Calculated properties

Ba2Fe2OSe2F2 [I4/mmm] by PBEsol+SOC -> magnetic moment 0.89 μB/atom
Ag5BrCo2S4 [I4mm, tetragonal], fixed Na5Co2S4Br cell by HSE -> magnetic moment 0.00 μB/atom
Ti-Co compound TiCo7 [P-6m2, hexagonal], (0001) biaxial strain, ε = +0.75% by GGA-PBEsol (remark: doubtful) -> magnetic moment 1.04 μB/atom
tantalum chromium sulfide TaCr3S8 [R-3m, rhombohedral], parallel magnetic moments by r²SCAN -> magnetic moment 0.60 μB/atom